{"formula": "MgZnSi2Sb2P2", "sg": "C2", "xc": "N12", "hole conductivity effective mass (directional harmonic mean) [m0]": 0.231, "mixing energy relative to MgZnSi2P4 and MgZnSi2Sb4 in the I-4 structure [meV/atom]": 61.22}
{"formula": "Mg2SnGeAs4", "sg": "I-4", "xc": "r²SCAN", "hole conductivity effective mass (directional harmonic mean) [m0]": 0.205, "VRH shear modulus G [GPa]": 27.21, "Hill Young's modulus EH [GPa]": 70.40, "highest zone-center phonon frequency of the computed cell [cm^-1]": 299.5, "mixing energy relative to MgGeAs2 and MgSnAs2 in the I-42d structure [meV/atom]": 3.863, "VRH Poisson's ratio": 0.294}
{"formula": "RbNa2TaSe4", "sg": "I-42m", "xc": "SCAN+rVV10", "hole conductivity effective mass (directional harmonic mean) [m0]": 1.061}
{"formula": "SrCa3SiGeO8", "sg": "C2", "xc": "HISS", "remark": "doubtful", "hole conductivity effective mass (directional harmonic mean) [m0]": 1.873}
{"formula": "Al4PAs2Sb", "sg": "R3m", "xc": "PBEsol", "hole conductivity effective mass (directional harmonic mean) [m0]": 0.263, "VRH shear modulus G [GPa]": 37.13, "Hill Young's modulus EH [GPa]": 94.42, "elastic constant C11 [GPa]": 124.8, "elastic constant C12 [GPa]": 43.30}
{"formula": "TiIrCdAl", "sg": "F-43m", "xc": "r²SCAN", "hole conductivity effective mass (directional harmonic mean) [m0]": 0.696}
{"formula": "Cs2Li4LaAcAs4", "sg": "C2/m", "xc": "LDA", "hole conductivity effective mass (directional harmonic mean) [m0]": 0.353}
{"formula": "Ca2BiNbO6", "sg": "C2/m", "xc": "PBEsol", "hole conductivity effective mass (directional harmonic mean) [m0]": 0.527, "VRH shear modulus G [GPa]": 54.94, "Hill Young's modulus EH [GPa]": 145.7, "VRH Poisson's ratio": 0.326, "longitudinal wave speed cL in a polycrystal [km/s]": 6.074}